Calculated properties

Formula & Space group & System & Functional & Remark & Result \\
\hline
BaSr$_7$Mn$_2$Ti$_6$O$_{24}$ & Amm2, #38 & (011)-oriented surface, on: cation & r²SCAN+U & - & ΔE$_{ads}$(NH$_3$) at a metal/metalloid cation site -1.08 eV \\
Cu$_3$Ni$_4$GeV$_{16}$O$_{48}$ & C2, #5 & - & r2SCAN & the magnetic order is undecided & largest atomic magnetic moment 1.61 μB; magnetic polarization J 0.09 T; magnitude of the spin polarisation P at the Fermi energy 1 %; energy by which FM order is favored over the best competing order -1 meV per magnetic atom \\
YInS$_2$ & R$\bar{3}$m, #166 & - & r²SCAN+rVV10 & - & calculated smallest direct gap 2.13 eV \\
MnCo$_2$Ga$_8$ & Cmmm, #65 & - & r2SCAN & - & formation energy from the elements -0.1 eV atom⁻¹ \\
Cd2ZnSe3 & Cc & - & DD-r²SCANH with spin-orbit coupling & - & offset of the lowest direct gap above the band gap computed with DD-r²SCANH 0.00 eV \\
PtRu11O48 & C2 & - & r²SCAN+rVV10 & the magnetic order is undecided & net magnetic moment μ 0.0 μB/atom \\
Cu$_2$SiTe$_2$S & Imm2, #44 & - & r²SCAN+rVV10, for its lowest face & - & γ$_s$ 0.28 J/m2; ionization potential of the surface 4.92 eV \\
ordered In$_{0.875}$Al$_{0.125}$Sb & F$\bar{4}$3m, #216 & H at an interstitial site & r²SCAN+rVV10, against HSE06's band edges & - & min(E$_T$ − E$_V$, E$_C$ − E$_T$) for the deepest defect level 0.27 eV; donor ionization energy ΔE$_D$ from the conduction band edge 0.27 eV; defect acceptor level above the valence band edge 0.32 eV; defect formation energy of interstitial hydrogen in the +1 charge state for E$_F$ at the top of the valence band 1.51 eV \\